Simulation summary

Within r²SCAN, a (02-21)-oriented FeAu6HgBi4Sb12 surface (space group R-3, #148) is found to have an E_surf of 0.49 J/m2.

Within r²SCAN, a (10-17)-oriented Sc2GeAs surface (space group R-3m, #166) is found to have an E_surf of 0.99 J/m2.

a (11-21)-oriented LuCuZn2O4 surface (space group P-3m1, #164) was studied in r²SCAN, where its E_surf equals 1.21 J/m2.

a (111)-oriented Lu2RuAl surface (space group Amm2, #38) was studied in r²SCAN, where its E_surf equals 1.28 J/m2.

a (221)-oriented Ti3TaOs5Ge surface (space group P21/m, #11) was studied in r²SCAN, where its E_surf equals 2.63 J/m2.

a (100)-oriented RbTaTeO6 surface (space group Imma, #74) was studied in r²SCAN (remark: may be polar), where its E_surf equals 1.22 J/m2.

Within r²SCAN, the (010) surface of Ba2PbCeO6 (space group P21/c) is found to have an E_surf of 0.97 J/m2.

a (011)-oriented SiTeS surface (space group I212121, #24) was studied in r2SCAN+rVV10, where its E_surf equals 0.58 J/m2.

Within r2SCAN+rVV10, the (012) face of copper tantalum telluride (Cu3TaTe4) (space group Fmm2, #42) (remark: may be polar) is found to have an E_surf of 0.63 J/m2.

Within r²SCAN, a (42-1)-oriented TaNb11Si11B surface (space group Cm, #8) is found to have an E_surf of 1.52 J/m2.

a (11-20)-oriented Zn8Al8BiAs7S8 surface (space group R3m, #160) was studied in r²SCAN, where its E_surf equals 0.58 J/m2.

a (101)-oriented RbScO2 surface (space group I-42d, #122) was studied in r²SCAN (remark: perhaps lowered by a distortion), where its E_surf equals 0.91 J/m2.

Within r²SCAN, the (01-12) surface of Co4AlSi3 (space group R3) is found to have an E_surf of 2.23 J/m2.

a (110)-oriented Zn2PtO4 surface (space group Cmm2, #35) was studied in r²SCAN (remark: may be polar), where its E_surf equals 1.55 J/m2.

Within r²SCAN, the (10-11) surface of Ba8Au9Bi9 (space group P63mc) is found to have an E_surf of 0.51 J/m2.

Within r2SCAN+rVV10, a (11-23)-oriented LaAg3Sb2S6 surface (space group R3, #146) is found to have an E_surf of 0.39 J/m2.